Crystal  Space group  Case  Theory  Remark  Result
Hf3Zr3ZnBi2  P31m  P substituting for Bi, 1 in 12  r2SCAN  -  a 7.666 Å; unit-cell parameter c 3.885 Å; ⟨d_NN⟩ (dopant site, 9-fold coordination) 2.893 Å; change in cell volume per atom -1.319 %
(100) Zr₅Cu₂Al surface  I4/mmm  8.6-Å-thick slab  HSE06  doubtful: it includes the strain energy of another functional's geometry  γ_surf 1.67 J m-2
TiTaW₂Mo₄  R-3m  -  PBEsol  -  average DOS within approximately ±0.4 eV of the Fermi level 0.623 states/eV per atom; modulus of rigidity (Hill average) 107.0 GPa; VRH Young's modulus 282.5 GPa; c11 396.6 GPa; c12 187.5 GPa; c13 199.8 GPa
Na₃AlAs₂  Ibam  tin dopant on an arsenic site (Sn_As), substituted fraction x = 1/16  LDA  -  net μ_spin per cell 1 μB; max. atomic spin moment m_s 0.396 μB
La6YS8  I4/mmm  neutral S vacancy (5-fold site), 30-atom cell, from the pure elements  PET-OMat-S (machine-learned potential)  -  energy of formation 4.70 eV
(001) NbPt₂Pd₆ surface  C2/m  5.9-Å-thick slab  HSE06  -  theoretical VBM–CBM gap 0.00 eV
ZrIrGa₂  Cmcm  molybdenum dopant on a zirconium site (Mo_Zr), substituted fraction x = 1/8  r2SCAN  -  a 4.226 Å; lattice parameter b 9.697 Å; unit-cell parameter c 6.404 Å; ⟨d_NN⟩ (dopant site, 15-fold coordination) 3.045 Å; change in cell volume per atom -1.286 %
(11-20) Pb₃SSe₂ surface  P-3m1  4.3-Å-thick slab  r2SCAN  -  γ_surf 0.23 J m-2
Mg₃Zn₂Sn  P4/mmm  neutral magnesium antisite on the tin site (Mg_Sn), 54-atom supercell  r2SCAN  -  average outward displacement of the defect's nearest neighbors -0.042 Å; largest displacement of a host atom 0.166 Å
skippenite (Bi2Se2Te)  R-3m  Si substituting for Te, 1 in 7  rVV10  -  substitutional energy 2.72 eV
TiMo₃Te₈  Cm  neutral vacancy on the tellurium sublattice (V_Te) (site 2 of 4), 24-atom supercell  HSE06  -  average DOS within approximately ±0.4 eV of the Fermi level 0.305 states/eV per atom
Sc₂HfTaC₄  P2/m  neutral vacancy on the scandium sublattice (V_Sc) (site 1 of 2), 32-atom supercell, referenced to the pure elements  r2SCAN  -  energy of formation 8.24 eV
Nb₁₂Bi₃Sb  Fm-3  -  PET-MAD-S 1.6 (machine-learned potential)  -  formation energy from the elements -0.12 eV/atom
Sb2Se2Te  R-3m  -  PBE0  -  theoretical maximum bandgap in the neighbourhood of the Fermi energy 1.393 eV; theoretical highest occupied to lowest unoccupied eigenvalue gap 1.393 eV
potassium astatide (KAt)  Fm-3m  (001) face, 14.4-Å-thick slab  r2SCAN  -  EA 1.91 eV
In₃BAs₂Sb₂  Cm  -  r2SCAN  -  formation energy from the elements -0.08 eV/atom